DFT results

Gd2GeO5 (#15) by r²SCAN -> mean Bader basin volume (Gd) 15.0 Å³, mean Bader basin volume (Ge) 8.0 Å³, mean Bader basin volume (O) 15.8 Å³
Rb2TiI4Cl2 (#12) by r2SCAN+rVV10 -> mean Bader basin volume (Rb) 29.0 Å³, mean Bader basin volume (Ti) 9.7 Å³, mean Bader basin volume (I) 46.2 Å³, mean Bader basin volume (Cl) 31.3 Å³
gold indium antimonide Au4InSb (#13) by r²SCAN -> mean Bader basin volume (Au) 22.2 Å³, mean Bader basin volume (In) 17.7 Å³, mean Bader basin volume (Sb) 22.0 Å³
SrMgCu (Immm) by r²SCAN -> mean Bader basin volume (Sr) 23.2 Å³, mean Bader basin volume (Mg) 20.4 Å³, mean Bader basin volume (Cu) 36.6 Å³